Calculations on RbCeMgBr6 [P-31c] with r²SCAN+U yield an EFG Vzz (Rb) of -1.35 ×10²¹ V/m², a quadrupole asymmetry parameter for rubidium of 0.00, a magnitude of e²qQ/h at the Rb site of 4.35 MHz, a highest NQR transition frequency for Rb of 2.17 MHz, an EFG Vzz (Mg) of -0.134 ×10²¹ V/m² and a quadrupole asymmetry parameter for magnesium of 0.00.
Calculations on K2NaNiF6 [I4/mmm] with r²SCAN+U yield a site-resolved magnetic moment (Ni) of 0.89 μ_B.
Calculations on Ag3Mg4F12 [Im-3] with DFT-r2SCAN yield a D(EF) of 0.80 per eV per atom.
Calculations on Ta5RhPt4 [P4/mmm] with DFT-r2SCAN (remark: metallic, and in good metals electrons carry most of the heat) yield a Pugh ratio (K/G) of 2.24, a longitudinal wave velocity of 4.77 km/s, a transverse sound velocity of 2.52 km/s, a Debye velocity of 2.82 km/s, a ΘD of 333 K and a minimum lattice thermal conductivity κ_min of 0.86 W/(m K).
With r²SCAN+rVV10 shifted to the HSE06 gap, we obtain for C15H16Cl4S2Sn [C2/c] a calculated absorption edge offset above Eg of 0.10 eV, a photon energy hν at the 10 per micron onset of direct absorption of 2.75 eV, an α at 589 nm (direct transitions only) of 0.00 per μm and a theoretical maximum power conversion efficiency of a 0.5 μm thick solar cell from direct absorption of 9.4 %.
With DFT-r2SCAN, we obtain for NaYb2TaO6 [Pmn2_1] a volume of 13.5 Å^3/atom.
Calculations on V2Ir3Pt3 [Pm] with DFT-r2SCAN yield a volume of 14.2 Å^3/atom.
With DFT-r2SCAN, we obtain for NiRh5Ir6 [Immm] a volume of 13.7 Å^3/atom.
With DFT-r2SCAN, we obtain for Ba6AgAu5 [Immm] an imaginary part of the dielectric constant due to interband transitions at 3 eV of 2.8 and an imaginary part of the dielectric constant due to interband transitions at 5 eV of 5.1.
Calculations on Ca3Mn2N4 [Pnna] with DFT-r2SCAN yield a calculated Eg of 0.43 eV.
Calculations on WCo2 [P6_3/mmc] with DFT-r2SCAN yield a magnitude of the spin contribution to the cobalt magnetic moment in the presence of SOC of 1.75 μ_B and a total spin magnetic moment with spin-orbit coupling of 3.44 μB per formula unit.
Calculations on YCr2B6 [Immm] with DFT-r2SCAN yield a volume of 9.2 Å^3/atom.
With DFT-r2SCAN, we obtain for Eu2As2O7 [P1] a formation energy per atom of -2.33 eV per atom.
Calculations on FeH10C8O12 [P-1] with r²SCAN+U+rVV10 yield an elastic constant C45 of -4.8 GPa, an elastic constant C46 of -1.4 GPa and an elastic constant C56 of 5.2 GPa.
With r²SCAN+rVV10, we obtain for La4GaTeSe2 [P2/m] an EFG Vzz (Ga) of 4.83 ×10²¹ V/m², a quadrupole asymmetry parameter for gallium of 0.16, a magnitude of e²qQ/h at the Ga site of 20.0 MHz, a highest NQR transition frequency for Ga of 10.0 MHz, an EFG Vzz (Te) of 3.50 ×10²¹ V/m² and a quadrupole asymmetry parameter for tellurium of 0.95.
Calculations on Ni(NO3)2·6H2O [P-1] with r²SCAN+U+rVV10 yield an electron DOS effective mass of 8.0 mₑ, an effective DOS Nc (T = 300 K) of 5.7e+20 cm^-3, an energy of the next same-spin conduction band above the lowest conduction band of 0.15 eV, a hole effective mass of 16 mₑ, a mdh* of 14 mₑ and a hole effective density of states (Nv) at room temperature of 1.3e+21 cm^-3.